First-principles data

[hybrid DFT (HSE06)] wurtzite AlN [P63mc], Cr on Al's site, charge -1, spin 2, about C3v symmetry, nucleus: N with 3 Al at 1.86 Å and 1 Cr at 2.03 Å, 2.03 Å from the atom with the most spin: isotropic part of the nitrogen-14 hyperfine tensor = -2.25 MHz, axial part b of the ¹⁴N hyperfine interaction (A∥ = a_iso + 2b) = -0.42 MHz, ¹⁴N nuclear quadrupole coupling constant = 0.21 MHz, asymmetry of the EFG tensor = 0.00, net unpaired spin inside the atomic Voronoi polyhedron = 0.038 electrons, l = 0 projected spin population in the atom's PAW sphere = -0.003 electrons
[hybrid DFT (HSE06)] gallium nitride, As–Sc complex (As_N–Sc_Ga), charge +2, spin 1, about Cs symmetry, nucleus: N with 4 Ga at 1.91 to 1.97 Å, 3.23 Å from the atom with the most spin, mean of 4 alike: isotropic part of the nitrogen-14 hyperfine tensor = 3.59 MHz, axial part b of the ¹⁴N hyperfine interaction (A∥ = a_iso + 2b) = 2.66 MHz, ¹⁴N nuclear quadrupole coupling constant = -0.49 MHz, asymmetry of the EFG tensor = 0.77, net unpaired spin inside the atomic Voronoi polyhedron = 0.100 electrons, l = 0 projected spin population in the atom's PAW sphere = 0.004 electrons